First-principles data

## oxygen vacancy in amorphous In–Zn–O (In:Zn = 5:1), structure 7, 174 atoms per cell
DD-PBE0 results
remark: a learned potential made the glass; not checked against measurements; corrected for the glass's own relaxation
trap depth below E_C of the (+2/0) level, with the energetically preferred site taken for each charge: -0.56 eV

## N on O's site in amorphous InGaZnO4, at an O site originally bonded to Ga at 1.91 Å, In at 2.14 Å, In at 2.26 Å, In at 2.33 Å
HISS results
remark: a learned potential made the glass; not checked against measurements, and a related check on crystals missed; one site in one model
transition level ε(+/−) measured down from the CBM: 1.58 eV
transition level ε(+/−) measured from the VBM: 1.85 eV

## N on O's site in amorphous In-Ga-Zn oxide (In:Ga:Zn = 2:1:3), at an O site originally bonded to Zn at 1.88 Å, Zn at 1.92 Å, In at 2.04 Å
DFT-r2SCAN results
remark: a learned potential made the glass; not checked against measurements, and a related check on crystals missed; a single hole may be bound too weakly; one site in one model
transition level ε(0/−) measured down from the CBM: -0.17 eV
transition level ε(0/−) measured from the VBM: 1.36 eV

## chlorine incorporated in place of oxygen in an amorphous In-Zn-O network (In-to-Zn ratio of 2 to 1), at an O site originally bonded to Zn at 1.87 Å, In at 2.04 Å, Zn at 2.05 Å
DD-PBE0 results
remark: a learned potential made the glass; not checked against measurements; one site in one model
transition level ε(+/−) measured down from the CBM: -0.35 eV

## V_O+H complex in a-GaZnO with Ga:Zn = 1:1, averaged over 9 sites with neighbourhood 2 Ga + 1 Zn
DFT-HSE06 results
remark: a learned potential made the glass; not checked against measurements; the RPA puts such levels lower in energy; some of its traps are shallow in r2SCAN, and may ionise in a larger cell
transition level ε(+/−) measured down from the CBM: 0.02 eV
CTL (+1/-1) depth from the CBM, including any downhill hop at each charge: -0.08 eV

## nitrogen incorporated in place of oxygen in an amorphous oxide of In, Ga and Zn in the atomic ratio 1:4:1, site: O, original bonds: O–Ga 1.83 Å, O–Ga 1.87 Å, O–Ga 1.97 Å
HISS results
remark: a learned potential made the glass; not checked against measurements, and a related check on crystals missed; a single hole may be bound too weakly; one site in one model
transition level ε(+/0) measured down from the CBM: 1.73 eV
transition level ε(0/−) measured down from the CBM: 1.77 eV
transition level ε(+/0) measured from the VBM: 2.21 eV
transition level ε(0/−) measured from the VBM: 2.17 eV

## F on O's site in amorphous In-Ga-Zn oxide (In:Ga:Zn = 2:1:1), at an O site originally bonded to Ga at 1.84 Å, Zn at 1.86 Å, In at 2.14 Å
HISS results
remark: a learned potential made the glass; not checked against measurements; one site in one model; includes a lasting rearrangement of the glass; in a larger cell the conduction band may take its electrons
transition level ε(+/−) measured down from the CBM: -0.85 eV

## N on O's site in amorphous In-Zn oxide (In:Zn = 1:3), at an O site originally bonded to Zn at 1.97 Å, Zn at 1.99 Å, Zn at 2.06 Å, In at 2.22 Å
HSE06 (relaxed in HSE06) results
remark: a learned potential made the glass; not checked against measurements, and a related check on crystals missed; the RPA puts such levels lower in energy; one site in one model
transition level ε(+/−) measured down from the CBM: 0.76 eV